Simulation summary

[PBE] Li2AuAgCd4 (R3m), neutral Li on the Ag site (Li(Ag)), 32-atom supercell, referenced to the pure elements: energy of formation = -0.70 eV
[r2SCAN] Cd4Te3Se (R3m), neutral Cd vacancy (site 1 of 2), under -3% of biaxial strain in the (111) plane, 32-atom cell, from the pure elements (remark: doubtful: it includes the strain energy of another functional's geometry): energy of formation = 1.67 eV
[PBE] alpha-quartz GeO2 (P3121), neutral O vacancy, 27-atom cell, Ge-rich (remark: doubtful: it includes the strain energy of another functional's geometry): energy of formation = 0.53 eV
[PET-MAD-S 1.6 (machine-learned potential)] W3Mo2N5 (Cm), neutral W vacancy (site 3 of 3), 30-atom cell, from the pure elements: energy of formation = -2.30 eV
[SCAN] CaScPt4 (F-43m), neutral Sc-on-Pt antisite, 24-atom cell, from the pure elements (remark: doubtful: it includes the strain energy of another functional's geometry): energy of formation = -0.21 eV
[PBE+D3(BJ)] Sn2S2SeTe (P3m1), neutral Se vacancy, 24-atom cell, from the pure elements: energy of formation = 1.44 eV
[PBE+D3] CuAl2S4, neutral missing Cu atom (v(Cu)) in a sheet, 28-atom supercell, referenced to the pure elements (remark: doubtful: it includes the strain energy of another functional's geometry): energy of formation = -0.05 eV
[r2SCAN] Zn2SnGeN4 (Pc), neutral Zn vacancy (site 2 of 2), 32-atom cell, from the pure elements (remark: doubtful: it includes the strain energy of another functional's geometry): energy of formation = 5.32 eV
[PET-OMat-S (machine-learned potential)] ordered PbS0.5Se0.5 (R-3m), neutral missing S atom (v(S)), 28-atom supercell, referenced to the pure elements: energy of formation = 2.10 eV
[PBEsol] GeSi3O8 (Cmmm), neutral Si vacancy (site 1 of 2), 24-atom cell, from the pure elements (remark: doubtful: it includes the strain energy of another functional's geometry): energy of formation = 14.04 eV
[r2SCAN] Mo3CrN4 (P-6m2), neutral Cr-on-Mo antisite (site 1 of 2), 32-atom cell, from the pure elements (remark: doubtful): energy of formation = 0.23 eV
[MACE-MPA-0 (machine-learned potential)] Ge2SbGaTe5 (P3m1), neutral Te-on-Ga antisite, 36-atom cell, from the pure elements (remark: doubtful: it includes the strain energy of another functional's geometry): energy of formation = 0.77 eV
[MACE-MPA-0 (machine-learned potential)] beta-germanium(IV) nitride (P63/m), neutral missing Ge atom (v(Ge)), N-rich case, periodic cell with 28 atoms: energy of formation = 8.37 eV
[PBEsol] Hf2N2S (Immm), neutral missing S atom (v(S)), 25-atom supercell, referenced to the pure elements: energy of formation = 4.35 eV
[PBEsol] K2SbNbO6 (Pm), neutral O vacancy (site 5 of 5), 30-atom cell, from the pure elements: energy of formation = 3.12 eV
[LDA] wurtzite AlP (P63mc), neutral Al interstitial, 36-atom cell, Al-rich (remark: doubtful: it includes the strain energy of another functional's geometry): energy of formation = 2.93 eV